First-principles data

Crystal, Symmetry, System, Method, Remark, Result
ferroelectric o-phase (Pca21) ZrO₂ (001) layer between two grounded Ti-terminated TiB₂ (0001) contacts, -, "t_FE = 8 cation layers, TiB₂ (AlB₂ type) strained to the FE, abrupt interfaces, single domain, P referenced to Fm-3m fluorite", PBEsol on r2SCAN+rVV10 geometries, the same calculation in r2SCAN+rVV10 missed its lab check; includes any change in the interface's bonding, ΔΦ_B for electrons (P away from electrode − P toward electrode) 0.32 eV
(CH₃)₂NNH₂/Mo(110) with 2.3 acac nm⁻² preadsorbed, -, "1.75 nm² cell, acac: acetylacetonate", rev-vdW-DF2, this method missed its lab check on clean surfaces; the layer has a lower arrangement that the search missed; the clean surface's cell may differ in width, change in adsorption energy relative to the clean surface (positive = weaker binding) 0.58 eV
LaF₃(0001) slab, -, "reaction La* + 3 F* + 2 Hdmae(g) → La vacancy + LaF(dmae)2(g) + 2 HF(g) (dmae = 2-dimethylaminoethoxide) at a top La atom (originally bonded to 9 F), 1.33 nm² surface cell", RPBE//r2SCAN+rVV10, r2SCAN+rVV10 missed its lab check on which materials etch, energy change of the overall reaction per etched atom 3.93 eV
bare (10-10)-oriented AlN surface, -, "ordered monolayer of the thiol C7H8S (R-SH → RS* + H*, R = benzyl, H* on a surface anion), packing density 2.59 molecules/nm², 2 per supercell", optB88-vdW on rev-vdW-DF2 geometries, this kind of calculation missed its lab check; such changes were mostly too negative, "ΔWF upon coating (vacuum-level offset, band bending not included) -0.90 eV"
decomposition of adsorbed IrO(CH₂CHCH₂) to adsorbed IrO and adsorbed CH₂CHCH₂ on the Ir(100) surface, -, -, optB88-vdW//rev-vdW-DF2, the same calculation in rev-vdW-DF2 missed its lab check; DFT didn't follow the whole path, activation barrier relative to the adsorbed reactant 0.96 eV
the gas-phase abstraction CrO2Cl2 + SiCl3 → CrO2Cl + SiCl4, -, -, ωB97M-V//ωB97X-D3(BJ), this method missed its lab check on transition metals' reaction enthalpies, reaction enthalpy ΔH_r (298 K) -202.9 kJ mol⁻¹; Gibbs free energy of reaction at 100 °C and 1 bar -203.2 kJ mol⁻¹; Gibbs free energy of reaction at 200 °C and 1 bar -202.8 kJ mol⁻¹; Gibbs free energy of reaction at 300 °C and 1 bar -202.4 kJ mol⁻¹; Gibbs free energy of reaction at 400 °C and 1 bar -201.9 kJ mol⁻¹
amorphous phase of In-Ga-Zn-O with 3:1:2 cation stoichiometry, -, "In atom (bonded to 5 O; 3.92 Å from the defect) at an O vacancy holding two H (charge +2; as one H on metal and a hydroxyl; the missing O was bonded to 4 In; nearest metals In at 2.1 Å, In at 2.3 Å, In at 2.3 Å, In at 2.6 Å and Ga at 3.5 Å)", LAK on r2SCAN geometries, "such values missed their lab check, which had only other elements; a learned potential made the glass", C_Q (e²qQ/h) of ¹¹⁵In -190 MHz
gas-phase dissociative electron attachment e⁻ + Co(EtCp)F → CoF + EtCp⁻, -, -, PBE0-D3(BJ)//ωB97X-D3(BJ), not checked against measurements; a ground state's spin is unsure, thermodynamic threshold energy at 0 K 1.90 eV
AlOs, Pm-3m, "vacancy-assisted W migration, occupying the Al lattice site, associated with a missing Al atom", PBEsol on r2SCAN geometries, the same calculation in r2SCAN missed its lab check, activation energy of diffusion at a fixed vacancy concentration 5.42 eV
β-trisilicon tetranitride, -, "Ir interstitial (Irᵢ), charge +2, spin 1/2, about Ci symmetry, nucleus: Si with 4 N at 1.72 to 1.81 Å, 3.45 Å from the atom with the most spin, mean of 2 alike", r2SCAN on HSE06 geometries, the isotropic part lacks core polarization, isotropic part of the ²⁹Si hyperfine tensor 1.74 MHz; A_dip(²⁹Si) (A∥ = A_iso + 2A_dip) -0.31 MHz
tetragonal MoSi₂(110) ∥ 3C-SiC(111) (Si-terminated) coincidence interface with Ti on an Mo site, -, "solute at an Mo site, 1.3 Å from the interface plane, 0.71 nm² of interface per solute atom, matching 4:9 surface unit cells, rotated 0.1°, SiC at -2% and -2.3% strain", DFT (r2SCAN), "not checked against measurements; an idealized interface, with no sites tried inside the SiC", energy change on moving the solute from a substitutional site in bulk MoSi₂ to the segregation site -0.14 eV
the aqueous cleavage of the Ti-O bond of Ti(OH)3-OTi(OH)3 (a cluster model of TiO2) by oxalic acid, -, "3 further explicit waters, etchant at 1 mol/L, a path on which the metal first binds the new group", ωB97M-V/C-PCM//B3LYP-D4, "this method missed its lab check; the metal has fewer neighbors than in many solids, so may react far more easily than its film; the metal may hold too few waters; ωB97M-V's barriers on metals are below measured ones; forms with a further bridge, which can be much lower, were left out", ΔG‡ at 25 °C (maximum rise in G from the reactants or any prior minimum) 56.9 kJ mol⁻¹; base-10 logarithm of the per-bond Eyring rate in s⁻¹ at 25 °C and an etchant concentration of 1 mol L⁻¹ 2.8
pre-reactive complex for the protonolysis reaction Rh(CH₃O)Cl₂ + CH₃OH → Rh(CH₃O)₂Cl + HCl in the gas phase, -, 2S+1 = 1, r2SCAN-D4//ωB97X-D3(BJ), not checked against measurements, ΔH_298 with respect to the isolated reactants -77.5 kJ mol⁻¹
aqueous cleavage of the Sn-O bond of Sn(OH)3-OSn(OH)2CH3 (a cluster model of a tin-oxo resist) by F⁻, -, "3 additional explicit water molecules, 1 M etchant, alternative to the lowest pathway found, incoming group binds to the metal first", ωB97M-V/C-PCM//B3LYP-D4, "this method missed its lab check; the metal has fewer neighbors than in many solids, so may react far more easily than its film; the metal may hold too few waters; ωB97M-V's barriers on metals are below measured ones; forms with a further bridge, which can be much lower, were left out", ΔG‡ at 25 °C (maximum rise in G from the reactants or any prior minimum) 57.8 kJ mol⁻¹
"indium gallium oxide (amorphous, 1 In per 5 Ga)", -, "O atom (bonded to 3 Ga; 3.53 Å from the defect) at an O vacancy with two H 4.2 and 7.2 Å away (charge +2; as one H on metal and a hydroxyl; the missing O was bonded to 3 Ga; the metals nearest to the vacant site are Ga at 1.9 Å, Ga at 2.2 Å, Ga at 2.3 Å, Ga at 3.0 Å and Ga at 3.0 Å)", LAK on r2SCAN geometries, such values missed their lab check; a learned potential made the glass, ¹⁷O quadrupolar coupling constant C_Q 5.20 MHz
"gallium zinc oxide (amorphous, 1 Ga per 2 Zn)", -, "O atom (bonded to 1 Ga and 3 Zn; 3.23 Å from the defect) at an O vacancy (charge +2; the missing O was bonded to 1 Ga and 3 Zn; nearest metals Zn at 2.3 Å, Zn at 2.8 Å, Zn at 3.3 Å, Zn at 3.3 Å and Zn at 3.6 Å)", LAK on r2SCAN geometries, such values missed their lab check; a learned potential made the glass; includes a lasting rearrangement of the glass, ¹⁷O quadrupolar coupling constant C_Q 2.46 MHz
a free-standing (001) film of 6 cation layers cut from polar orthorhombic (Pca21) ZrO2, -, "polar axis c, 1×2 cell, with 2 × (OH⁻ added on the positive face and H⁺ added on the negative face), doped with 1 Sn for Zr per 53 Å² cell, dopants in the outermost cation layer at the polarization's negative face", LDA on r2SCAN+rVV10 geometries, not checked against measurements, solution energy (taking up rutile SnO2 and giving off monoclinic ZrO2) 0.124 eV per Sn
unmodified ZrO₂(001) in the monoclinic phase, -, "ordered monolayer of the thiol C10H5F17S (R-SH → RS* + H*, R = 1H,1H,2H,2H-perfluorodecyl, H* on a surface anion), packing density 3.73 molecules/nm², 1 per supercell", r2SCAN+rVV10 on rev-vdW-DF2 geometries, this kind of calculation missed its lab check; such changes were mostly too negative; the surface may rebuild to a lower form, "ΔWF upon coating (vacuum-level offset, band bending not included) 0.52 eV"
In₂O₃ in the amorphous state, -, "In atom (bonded to 6 O at 2.14 to 2.45 Å), melt-quench model no. 5, without defects", HSE06 on r2SCAN geometries, "such values missed their lab check, which had only other elements; a learned potential made the glass", C_Q (e²qQ/h) of ¹¹⁵In 268 MHz
zinc-blende indium monophosphide, -, "vacancy–P complex (VIn–PIn), charge 0, spin 1/2, about Cs symmetry, nucleus: P with 3 In at 2.55 to 2.56 Å, with the most spin", PBEsol on HSE06 geometries, "a lower, rearranged state exists", net spin within the atom's Voronoi cell 0.578 electrons
"indium zinc oxide (amorphous, 5 In per 1 Zn)", -, "In atom (bonded to 6 O; 2.73 Å from the defect) at an O vacancy holding two H (charge +2; as one H on metal and a hydroxyl; the missing O was bonded to 2 In and 1 Zn; nearest metals Zn at 1.9 Å, In at 2.3 Å, In at 2.5 Å, Zn at 2.7 Å and In at 3.4 Å)", DFT (r2SCAN), "such values missed their lab check, which had only other elements; a learned potential made the glass", C_Q (e²qQ/h) of ¹¹⁵In 200 MHz; asymmetry parameter of the nuclear quadrupole interaction 0.42
cubic diamond (carbon), -, "substitutional Re (ReC), charge +1, spin 1, about Td symmetry, nucleus: C with 4 C at 1.52 to 1.54 Å, 5.06 Å from the atom with the most spin, mean of 12 alike", r2SCAN on HSE06 geometries, in a test radical the isotropic part was over 25% off the all-electron value, carbon-13 contact hyperfine coupling 0.99 MHz; axial component b of the carbon-13 hyperfine tensor (A∥ = a + 2b) 0.19 MHz
gaseous PdCl(tmeda), -, name: chloro(tetramethylethylenediamine)palladium, ωB97M-V//ωB97X-D3(BJ), not checked against measurements, adiabatic ionization energy (AIE) 6.44 eV
θ-aluminium oxide, C2/m, "Fe interstitial migration, path: the lowest for long-range travel along one line, charge +3", DFT (PBEsol), a rival form or path lies close; the supercell may bias an open shell's anisotropy; not checked against measurements, strain derivative of the migration barrier for biaxial strain in the (001) plane (tensile positive) -23 meV/%; strain derivative of the migration barrier for uniaxial stress along [100] (tensile strain positive) -6 meV/%
titanium(III) nitride (TiN), Fm-3m, "vacancy-assisted Hf migration, occupying the Ti lattice site, associated with a missing Ti atom", DFT (r2SCAN), not checked against measurements, "E_b(solute–vacancy), with E_b > 0 for attraction 0.16 eV"
Nb4N3, I4/mmm, interstitial Ag, DFT (r2SCAN), not checked against measurements, "dissolution energy of Ag, referenced to bulk Ag 6.01 eV"
carbon on the oxygen site with added hydrogen near the interface of a-Al₂O₃ on a-InGaZnO₄, -, distance from interface 1 into the amorphous InGaZnO₄: 1.2 Å, hybrid DFT (HSE06), one site in one model; its depth differs with its charge; not checked against measurements, "binding energy E_b referenced to an isolated H atom, positive for a bound state, with the defect charge unchanged at -1 3.24 eV"
elemental tantalum (Ta), Im-3m, "Ta-site Co at an edge dislocation with b ∥ ⟨100⟩, b = ⟨100⟩, line direction ⟨011⟩, slip plane (011), defect spacing of 9.3 Å along the line", DFT (PBEsol), -, nearest-neighbor distance of Co at the dislocation core 2.48 Å; Löwdin charge on Co at the dislocation core 0.42 e; core-centre distance of the minimum-energy site 1.4 Å; excess Voronoi volume of its most stable site in the clean dislocation core -9.6 %
gaseous PbCl3, -, name: lead trichloride, binary-encounter-Bethe (BEB) theory on G0W0 levels//ωB97X-D3(BJ), "not checked against measurements; too low, as an outer core shell is left out", electron kinetic energy at the ionisation cross-section peak (E_peak) 64 eV
adsorbed CH₃CCH on Al-terminated NiAl(100), -, -, RPBE//rev-vdW-DF2, the same calculation in rev-vdW-DF2 missed its lab check on binding energies, "adsorption Gibbs free energy ΔG_ads(T, p) at T = 200 °C and p = 10 Pa, harmonic approximation -0.84 eV; adsorption Gibbs free energy ΔG_ads(T, p) at T = 300 °C and p = 10 Pa, harmonic approximation -0.57 eV; adsorption Gibbs free energy ΔG_ads(T, p) at T = 400 °C and p = 10 Pa, harmonic approximation -0.30 eV"
cubic scandium(III) oxide, Ia-3, "Ge interstitial (Geᵢ), minimum-energy geometry along the jump path", DD-r2SCAN, not checked against measurements, "ΔV_rel (q = +4, E_F = E_V) 11.8 Å3; relaxation volume in charge state +4 with the Fermi level at the conduction band minimum 17.0 Å3"
"Ru(10-10) surface carrying 8.7 adsorbed sulfur atoms per nm², with no termination before adsorption", -, "reaction 1/2 S2(g) → S(surface), 0.92 nm² surface cell", r2SCAN+rVV10, this method missed its lab check; r2SCAN+rVV10's magnetism here may be an artefact, average reaction energy from zero to this coverage -3.45 eV; mean energy of reaction for raising the coverage from 6.5 per nm² to this value -3.19 eV